First-principles data

| Crystal | Space group | System | Functional | Remark | Specific surface energy [J/m^2] |
|---|---|---|---|---|---|
| tetragonal strontium gallium oxide (Sr3Ga2O6) | I4/mmm | (101) surface plane, 3.8 Å slab | MS1 | doubtful: it includes the strain energy of another functional's geometry | 0.78 |
| V2Au | C2/m | (001) surface, 5.9 Å film | r²SCAN | - | 1.64 |
| hexagonal BaSr2Ag6 intermetallic | P6/mmm | (10-10) surface plane, 14.2 Å slab | GGA-PBEsol | - | 0.77 |
| HfOsAs | P-62m | (10-10) surface, 11.3 Å film | GGA-PBEsol | doubtful: the cells may differ in a second way, such as a distortion that only some of them made, so their differences needn't come from the stated change | 2.26 |
| ScWN3 | P21/m | (010) surface, 3.5 Å film | HSE | - | 1.22 |
| (110) C49-TiSi2 surface | - | 6.8 Å slab | PET-OMat-S (machine-learned potential) | - | 1.83 |
| tetragonal TaNb7 intermetallic | I4/mmm | (100) surface plane, 9.2 Å slab | GGA-PBEsol | - | 2.35 |
| tetragonal NbMo2 intermetallic | I4/mmm | (001) surface plane, 4.8 Å slab | GGA-PBEsol | - | 3.85 |